Computed values

Q: What does DFT (PBE) give for Ta3SbO10 (P4mm)?
A: The formation energy is -2.32 eV/atom.